## TeS$_{2}$ (tellurium disulfide) (space group R$\bar{3}$m)
HSE06+D3 results
theoretical least direct gap: 0.79 eV
density: 4.52 g/cm³
energy above competing phases: 140 meV/atom

## SnRh$_{15}$Y$_{16}$(211) surface (space group Fm$\bar{3}$m)
r2SCAN results
surface energy: 1.4 J/m2